Calculated properties

| Compound | Symmetry | Functional | Formation energy [eV per atom] |
|---|---|---|---|
| Li2AlO2F | P-3m1 | DFT (r2SCAN) | -3.04 |